First-principles data

Within GGA-PBEsol, B2PSb (space group R3m) is found to have a calculated lowest direct bandgap of 1.030 eV.

Na2AcLuTe4 (space group P2/m, monoclinic) was studied in rMS-RPBEl (remark: doubtful), where its electron effective mass equals 0.46 m_e.